First-principles data

compound & symmetry & system & method & result \\
\hline
Ni3AgSn2Sb & Cm & (010) surface, 4.1 Å film & DFT-r2SCAN & mean NN distance 2.501 Å; film thickness t from the outermost nuclear positions 2.965 Å; minimum nearest-neighbour distance 2.447 Å \\
(100)-oriented Cu1 Li5 O4 surface & C2/m, #12 & 8.9 Å film & DFT-HSE06 & mean NN distance 1.809 Å; film thickness t from the outermost nuclear positions 8.687 Å; minimum nearest-neighbour distance 1.737 Å \\
(110)-oriented ordered MgZr$_{0.5}$Ti$_{0.5}$ surface & P4mm, #99 & 6.3 Å film & DFT-r2SCAN & mean NN distance 2.898 Å; film thickness t from the outermost nuclear positions 4.431 Å; minimum nearest-neighbour distance 2.651 Å \\
Se3 Te3 Ti1 Zr2 & Cm, #8 & 2D sheet, 1 layer & r²SCAN+D3(BJ) & mean NN distance 2.691 Å; vertical distance between the top and bottom atoms 3.643 Å; unit-cell edge length a 3.815 Å; lattice constant b 19.87 Å \\
AlBiS2 & R-3m & (11-20) surface, 5.2 Å film & DFT-r2SCAN & mean NN distance 2.413 Å; film thickness t from the outermost nuclear positions 3.725 Å; minimum nearest-neighbour distance 2.248 Å \\
(11$\bar{2}$0)-oriented Cu2 Ni1 Pd1 surface & R$\bar{3}$m, #166 & 3.9 Å film & DFT-PBEsol & mean NN distance 2.422 Å; film thickness t from the outermost nuclear positions 2.725 Å; minimum nearest-neighbour distance 2.205 Å \\
Co2PtSi2 & - & (100) film, about 13 Å thick (on the ordered crystal's own axes), with Ni for the outermost Co & DFT-PBEsol & mean NN distance 2.353 Å; vertical distance between the top and bottom atoms 11.85 Å; substituent–host NN distance in the slab 2.289 Å \\
Pt2 Se10 Ta2 Ti1 & Cm, #8 & 2D sheet, 1 layer & r²SCAN+D3(BJ) & mean NN distance 2.525 Å; vertical distance between the top and bottom atoms 3.386 Å; unit-cell edge length a 3.586 Å; lattice constant b 15.57 Å \\